## aqueous [TiCl(H₂O)₅]³⁺ ion, octahedrally coordinated, singlet spin state
B3LYP-D4/C-PCM with no outer waters results
max. harmonic vib. freq.: 3777 cm^-1

## [MoOF₄(OH)]2− in water, octahedral, spin multiplicity 2
B3LYP-D4/C-PCM with no outer waters results
max. harmonic vib. freq.: 3768 cm^-1

## [VO(C₂O₄)(OH)(H₂O)₂](aq), distorted octahedral, singlet, ligand bound by 2 carboxyl O; ligand, in any protonation state: oxalate
B3LYP-D4/C-PCM with no outer waters results
max. harmonic vib. freq.: 3828 cm^-1

## aqueous [In(H₂PO₂)(H₂O)₅]²⁺ ion, octahedral, singlet, ligand bound by 1 O; ligand, in any protonation state: hypophosphite
B3LYP-D4/C-PCM with no outer waters results
max. harmonic vib. freq.: 3793 cm^-1

## C₅H₁₀NO₂⁺ in aqueous solution, singlet, protonated at amine N and carboxyl O; ligand, in any protonation state: L-prolinate
B3LYP-D4/C-PCM with no outer waters results
max. harmonic vib. freq.: 3685 cm^-1

## aqueous [VOF4]²⁻, distorted square pyramidal, doublet
B3LYP-D4/C-PCM with no outer waters results
max. harmonic vib. freq.: 980 cm^-1

## aqueous species Cu(C₃H₄N₂)₂⁺, linear, singlet, ligand bound by 2 ring N, protonated at ring N ×2; ligand, in any protonation state: imidazole
B3LYP-D4/C-PCM with no outer waters results
max. harmonic vib. freq.: 3597 cm^-1

## aqueous [Ru(C6H5O)(H2O)5]²⁺, octahedral, doublet, ligand bound by 1 phenolic O; ligand, in any protonation state: phenolate
B3LYP-D4/C-PCM with no outer waters results
max. harmonic vib. freq.: 3797 cm^-1

## [CuF₃(H₂O)]⁻ anion in water, square planar, doublet
B3LYP-D4/C-PCM with no outer waters results
max. harmonic vib. freq.: 3821 cm^-1

## aqueous [Co(C3H3O4)(H2O)5]⁺, octahedral, quartet, ligand bound by 1 carboxyl O, protonated at carboxyl O; ligand, in any protonation state: malonate
B3LYP-D4/C-PCM with no outer waters results
max. harmonic vib. freq.: 3828 cm^-1

## [Si(C₉H₆NO)(OH)₃](aq), trigonal bipyramidal, singlet, ligand bound by 1 phenolic O and 1 ring N; ligand, in any protonation state: 8-hydroxyquinolinate
B3LYP-D4/C-PCM with no outer waters results
max. harmonic vib. freq.: 3824 cm^-1

## aqueous C3H4N2, singlet, protonated at ring N; ligand, in any protonation state: imidazole
B3LYP-D4/C-PCM with no outer waters results
max. harmonic vib. freq.: 3603 cm^-1

## [Hf(H₃SiO₄)(OH)₄(H₂O)]⁻ anion in water, octahedral, singlet, ligand bound by 1 O, protonated at O ×3; ligand, in any protonation state: silicate
B3LYP-D4/C-PCM with no outer waters results
max. harmonic vib. freq.: 3841 cm^-1

## aqueous species Ce(C₆H₄O₂)(H₂O)₇⁺, tricapped trigonal prismatic, doublet, ligand bound by 2 phenolic O; ligand, in any protonation state: catecholate
B3LYP-D4/C-PCM with no outer waters results
max. harmonic vib. freq.: 3841 cm^-1

## aqueous species Cd(NH₂OH)(OH)(H₂O)₄⁺, octahedral, singlet, ligand bound by 1 amine N, protonated at O on N; ligand, in any protonation state: hydroxylamine
B3LYP-D4/C-PCM with no outer waters results
max. harmonic vib. freq.: 3833 cm^-1

## aqueous [NbO(HPO4)(OH)2(H2O)]⁻, distorted octahedral, singlet, ligand bound by 2 phosphoryl O, protonated at phosphoryl O; ligand, in any protonation state: phosphate
B3LYP-D4/C-PCM with no outer waters results
max. harmonic vib. freq.: 3816 cm^-1